Calculated properties

bare rutile TiO2(110), ordered monolayer of the amine C12H27N (R-NH2 → RNH2*, R = dodecyl), Γ = 2.61 molecules nm⁻², 1/cell by BEEF-vdW on rev-vdW-DF2 geometries (remark: not checked against measurements; sensitive to the slab's thickness) → reaction energy per molecule relative to the uncoated surface and gas-phase molecules (negative = favorable) -1.75 eV